{"formula": "methylated amorphous SiO₂ with 2.8 Si-CH₃/nm² and 1.4 OH/nm² (model of SiOCH)", "case": "(tert-butylimido)tris(dimethylamido)tantalum adsorbed on a full inhibitor layer of (dimethylamino)trimethylsilane (bound by SiMe3(NMe2) + H* → SiC3H9* + C2H7N; 0.7 per nm²), 1.45 nm² surface unit cell, gas-phase pressure of 10 Pa", "xc": "transition-state theory on ωB97M-V//r²SCAN+rVV10", "remark": "not checked against measurements; one patch of a glass that a learned potential made; the slab may have a lower form; with estimated vibrations", "log10 θ_mol,eq (fractional, non-reactive) at 250 °C": -6.5}
{"formula": "a-Si₃N₄ with 4.3 NH₂/nm² and 4.3 NH/nm²", "case": "trimethoxy(propyl)silane adsorbed, 1.16 nm² surface unit cell, gas-phase pressure of 10 Pa", "xc": "transition-state theory on HSE06-D3(BJ)//r²SCAN+rVV10", "remark": "not checked against measurements; one patch of a glass that a learned potential made; the slab has a lower form", "log10 θ_mol,eq (fractional, non-reactive) at 250 °C": -7.0}